Compound	Space group	Case	Method	Remark	Result
silicon(IV) oxide	-	silicon recoil atom, α-quartz type, PKA coordinated by 4 O, 180-atom supercell, 0 K, recoil direction [0.5 0.5 -1 -0.51], 36° from the direction to a bonded neighbor, impact parameter 0.7 Å with the O atom 3.4 Å ahead, PKA energy 39.1 eV, single trajectory	r²SCAN molecular dynamics	-	kinetic energy of the struck atom (at 37.69 fs) 3.10 eV; kinetic energy of the struck atom (at 54.48 fs) 0.89 eV; kinetic energy of the struck atom (at 82.16 fs) 0.19 eV; kinetic energy of the struck atom (at 123.55 fs) 3.30 eV; kinetic energy of the struck atom (at 183.43 fs) 0.33 eV; kinetic energy of the struck atom (at 275.5 fs) 0.09 eV
carbon	Fd-3m, #227	carbon recoil atom, E<sub>PKA</sub> = 32.6 eV, single run, coordination 4 C, 184-atom box, 0 K, recoil angle ≈3° to [-1-1-1] and 69° to a PKA-to-neighbor bond vector, impact parameter b = 0.2 Å for C 4.6 Å ahead	r²SCAN molecular dynamics	-	kinetic energy of the struck atom (at 25.31 fs) 1.19 eV; kinetic energy of the struck atom (at 36.91 fs) 0.90 eV; kinetic energy of the struck atom (at 53.29 fs) 1.07 eV; kinetic energy of the struck atom (at 80.24 fs) 0.33 eV; kinetic energy of the struck atom (at 120.02 fs) 0.08 eV; kinetic energy of the struck atom (at 181.35 fs) 0.02 eV
AlN	P63mc	recoiling N atom, wurtzite structure, bonded to 4 Al, 192-atom cell at 0 K, kicked about 3° off [11-20], 38° from pointing at a bonded neighbour, on a line that passes 0.2 Å from the N atom 3.1 Å ahead, one trajectory after a recoil of 20.6 eV	r²SCAN molecular dynamics	-	kinetic energy of the struck atom (at 26.7 fs) 2.69 eV; kinetic energy of the struck atom (at 40.75 fs) 1.05 eV; kinetic energy of the struck atom (at 58.26 fs) 0.57 eV; kinetic energy of the struck atom (at 88.86 fs) 0.13 eV; kinetic energy of the struck atom (at 129.65 fs) 0.02 eV; kinetic energy of the struck atom (at 194.29 fs) 0.35 eV
ordered Si<sub>0.5</sub>Ge<sub>0.5</sub>	F-43m, #216	germanium recoil atom, single 17.2 eV recoil along [0.32 -0.48 1] in a 144-atom cell at 0 K, 4-fold Si coordination, launched 26° from the vector to a bonded neighbour, initial line of flight passing 1.1 Å from the Si atom 2.2 Å ahead	r²SCAN molecular dynamics	-	kinetic energy of the struck atom (at 59.49 fs) 3.05 eV; kinetic energy of the struck atom (at 92 fs) 1.26 eV; kinetic energy of the struck atom (at 131.75 fs) 0.18 eV; kinetic energy of the struck atom (at 201.3 fs) 1.53 eV; kinetic energy of the struck atom (at 295.7 fs) 0.40 eV; kinetic energy of the struck atom (at 444.75 fs) 0.75 eV
trisilicon tetranitride	-	silicon recoil atom, structure: β-Si<sub>3</sub>N<sub>4</sub>, coordination: 4 N, cell: 182 atoms, temperature: 0 K, knock-on direction: [-0.11 -0.13 0.24 1], angle from direction to a bonded neighbor: 23°, impact parameter: 0.7 Å to N 1.6 Å ahead, recoil energy: 56.3 eV, one trajectory	r²SCAN molecular dynamics	-	kinetic energy of the struck atom (at 3.44 fs) 42.40 eV; kinetic energy of the struck atom (at 5.25 fs) 27.64 eV; kinetic energy of the struck atom (at 7.31 fs) 21.82 eV; kinetic energy of the struck atom (at 11.27 fs) 18.83 eV; kinetic energy of the struck atom (at 16.33 fs) 13.44 eV; kinetic energy of the struck atom (at 24.73 fs) 1.79 eV
carborundum	P6<sub>3</sub>mc, #186	silicon recoil atom, single 24.8 eV recoil event, 4H structure, one of the nonequivalent lattice sites, 4-fold coordinated by C, 192-atom simulation cell, T = 0 K, initial velocity ~3° from directly away from a bonded atom, at 69° to a nearest-neighbor direction and 69° to the c-axis, aimed 1.6 Å wide of the C atom 3.2 Å ahead	r²SCAN molecular dynamics	-	kinetic energy of the struck atom (at 3.45 fs) 23.01 eV; kinetic energy of the struck atom (at 5.18 fs) 21.48 eV; kinetic energy of the struck atom (at 7.87 fs) 19.07 eV; kinetic energy of the struck atom (at 11.68 fs) 15.07 eV; kinetic energy of the struck atom (at 17.05 fs) 8.88 eV; kinetic energy of the struck atom (at 25.52 fs) 3.52 eV
magnesium monoxide	Fm-3m, #225	oxygen recoil atom, single 20.6 eV recoil event in a 184-atom cell at 0 K, 6-fold Mg coordination, launched ~3° from [110] and 44° from the vector to a bonded neighbour, initial line of flight passing 0.2 Å from the O atom 3.0 Å ahead	r²SCAN molecular dynamics	-	kinetic energy of the struck atom (at 27.66 fs) 1.14 eV; kinetic energy of the struck atom (at 43.52 fs) 0.41 eV; kinetic energy of the struck atom (at 62.27 fs) 0.12 eV; kinetic energy of the struck atom (at 92.27 fs) 0.24 eV; kinetic energy of the struck atom (at 139.59 fs) 0.07 eV; kinetic energy of the struck atom (at 208.84 fs) 0.08 eV
elemental silicon	Fd-3m, #227	silicon recoil atom, E<sub>PKA</sub> = 15.7 eV, single run, coordination 4 Si, 144-atom box, 0 K, recoil angle ≈3° to [221] and 19° to a PKA-to-neighbor bond vector, impact parameter b = 0.8 Å for Si 2.2 Å ahead	r²SCAN molecular dynamics	-	kinetic energy of the struck atom (at 37.65 fs) 1.77 eV; kinetic energy of the struck atom (at 55.36 fs) 0.87 eV; kinetic energy of the struck atom (at 86.27 fs) 0.02 eV
hafnium(IV) oxide	-	hafnium recoil atom, monoclinic baddeleyite structure, axes a < b < c, β = 99°, bonded to 7 O, 192-atom cell at 0 K, kicked along [1 0.27 -0.19], 39° from pointing at a bonded neighbour, on a line that passes 0.9 Å from the O atom 4.3 Å ahead, one trajectory after a recoil of 11.9 eV	r²SCAN molecular dynamics	may be off, as a trajectory didn't conserve energy well	kinetic energy of the struck atom (at 93.45 fs) 0.41 eV; kinetic energy of the struck atom (at 138.45 fs) 0.22 eV; kinetic energy of the struck atom (at 205.95 fs) 1.69 eV; kinetic energy of the struck atom (at 310.94 fs) 0.05 eV; kinetic energy of the struck atom (at 464.69 fs) 0.05 eV; kinetic energy of the struck atom (at 693.43 fs) 0.02 eV
Al2O3	-	recoiling Al atom, corundum structure, bonded to 6 O, 190-atom cell at 0 K, kicked along [1 -0.12 -0.88 -0.05], 38° from pointing at a bonded neighbour, on a line that passes 0.8 Å from the Al atom 2.7 Å ahead, one trajectory after a recoil of 81 eV	r²SCAN molecular dynamics	-	kinetic energy of the struck atom (at 3.28 fs) 71.93 eV; kinetic energy of the struck atom (at 4.72 fs) 62.65 eV; kinetic energy of the struck atom (at 7.32 fs) 47.45 eV; kinetic energy of the struck atom (at 10.95 fs) 25.44 eV; kinetic energy of the struck atom (at 16.36 fs) 1.88 eV; kinetic energy of the struck atom (at 24.12 fs) 0.68 eV
germanium	Fd-3m, #227	germanium recoil atom, single 14.3 eV recoil along [-1 -0.32 -0.49] in a 144-atom cell at 0 K, 4-fold Ge coordination, launched 54° from the vector to a bonded neighbour, initial line of flight passing 0.6 Å from the Ge atom 4.7 Å ahead	r²SCAN molecular dynamics	-	kinetic energy of the struck atom (at 6.68 fs) 13.50 eV; kinetic energy of the struck atom (at 8.56 fs) 13.08 eV; kinetic energy of the struck atom (at 12.41 fs) 12.11 eV; kinetic energy of the struck atom (at 18.49 fs) 10.72 eV; kinetic energy of the struck atom (at 27.13 fs) 9.46 eV; kinetic energy of the struck atom (at 41.17 fs) 7.42 eV
disilicon dinitride oxide	-	oxygen recoil atom, sinoite phase, lattice parameters c < b < a, knock-on atom bound to 2 Si, supercell of 200 atoms at 0 K, launched with 13.1 eV in the [0.31 -1 -0.4] direction, 80° from head-on toward a bonded neighbour, N atom 4.1 Å ahead and 0.8 Å off the launch line, single run	r²SCAN molecular dynamics	-	kinetic energy of the struck atom (at 2.68 fs) 12.34 eV; kinetic energy of the struck atom (at 4.48 fs) 11.34 eV; kinetic energy of the struck atom (at 6.31 fs) 10.09 eV; kinetic energy of the struck atom (at 8.21 fs) 8.66 eV; kinetic energy of the struck atom (at 12.38 fs) 5.70 eV; kinetic energy of the struck atom (at 18.82 fs) 2.70 eV
gallium monoarsenide	F-43m, #216	arsenic recoil atom, single 15.7 eV recoil along [0.17 -1 0.01] in a 144-atom cell at 0 K, 4-fold Ga coordination, launched 48° from the vector to a bonded neighbour, initial line of flight passing 1.6 Å from the Ga atom 4.4 Å ahead	r²SCAN molecular dynamics	-	kinetic energy of the struck atom (at 680.5 fs) 0.01 eV